Calculated properties

Crystal; Space group; Theory; Remark; Result
tetragonal InHfIr2; I4/mmm; r2SCAN; metallic, and in good metals electrons carry most of the heat; "carrier thermal conductivity at 300 K according to the Wiedemann–Franz law 95 W/m-K; bulk modulus divided by modulus of rigidity 2.07; P-wave velocity V_P 4.65 km s⁻¹; speed of sound (transverse waves) 2.52 km s⁻¹; average speed of sound 2.81 km s⁻¹; Debye temperature (Θ_D) 327 K; minimum lattice thermal conductivity 0.82 W/m-K"
ErRhB4; Pbam; r2SCAN; -; "partial DOS of Er 5d states at E_F per eV and Er atom 0.24; partial DOS of Rh 4d states at E_F per eV and Rh atom 0.46; partial DOS of B 2p states at E_F per eV and B atom 0.13"
orthorhombic IrMgY; Pnma; r2SCAN; -; "elastic tensor component C44 49.2 GPa; elastic tensor component C55 37.7 GPa; elastic tensor component C66 46.6 GPa"
monoclinic USc2Na2Se6; C2/m; r2SCAN+rVV10; -; formation energy from the elements -1.74 eV/atom